First-principles data

## pristine rhodium (111) substrate, surface Rh atom (bonded to 9 Rh, and to N of the adsorbate; 0.1 Å above the adsorbate-free surface's top heavy atom; one of 2 alike) beside intact adsorbed N2H4, surface concentration Γ = 1.01 nm⁻²
PBEsol ΔSCF on r²SCAN+rVV10 geometries results
core-level Rh 3d5/2 binding energy (from the Fermi level, calibrated to one measured line): 307.14 eV
core-level Rh 3d5/2 binding-energy shift (relative to the substrate's own line): -0.08 eV